{"compound": "HfO2 (amorphous, 6.7 surface F per nm²)", "system": "F atom (bonded to Xe, and to Hf of the surface) of intact adsorbed XeF2, surface concentration Γ = 0.84 nm⁻²", "method": "PBEsol ΔSCF on r2SCAN+rVV10 geometries", "remark": "its lab check passed, but had no case like this; one small patch, and a learned potential made the glass; the surface is metastable, as it has a lower form; at best metastable, as a reacted form is lower; less sure, as electrons probably drifted into a level that the hole pulls down", "F 1s BE (vs. E_vac of the adsorbate-free surface, one-point calibration to experiment) [eV]": 691.69}
{"compound": "clean (10-10) surface of AlN", "system": "F atom (bonded to Al of the surface; the lower in binding energy of 2 such) of reacted MoF6 (split into F4Mo (on Al and N) and 2 × F (on Al)), surface concentration Γ = 1.08 nm⁻²", "method": "HSE06 ΔSCF on r2SCAN+rVV10 geometries", "remark": "its lab check passed, but had no case like this; other products may be lower", "F 1s BE (vs. E_vac of the adsorbate-free surface, one-point calibration to experiment) [eV]": 688.28}
{"compound": "hydroxyl-terminated wurtzite ZnO(0001) with bridging OH at a surface density of 5.6 nm⁻²", "system": "F atom (bonded to Cl) of intact adsorbed ClF3, surface concentration Γ = 0.92 nm⁻²", "method": "HSE06 ΔSCF on r2SCAN+rVV10 geometries", "remark": "its lab check passed, but had no case like this; the slab has an unscreened polarization field; partly dissociated, with a bond stretched by over 18%; the slab's own field lowers the top's lines by roughly 0.2 eV against the substrate's; at best metastable, as a reacted form is lower; a bond of the surface opens; less sure, as electrons probably drifted into a level that the hole pulls down", "F 1s BE (vs. E_vac of the adsorbate-free surface, one-point calibration to experiment) [eV]": 688.50}
{"compound": "SiO2/Si0.75Ge0.25(110) stack with the Si0.75Ge0.25 coherently strained to silicon", "system": "added F atom (bonded to 1 Si at 1.60 Å; 0.5 Å into the amorphous SiO2 from the interface) at a Si dangling bond (backed by three Si, a centre of the Pb family) with added F (charge 0; 0.1 Å into the Si0.75Ge0.25 from the interface) in a stack", "method": "r2SCAN ΔSCF on HSE06 geometries", "remark": "atoms' shifts narrowly missed their lab check; one small model of the interface", "F 1s BE referenced to the Si0.75Ge0.25 VBM (calibrated to a single experimental peak) [eV]": 685.07}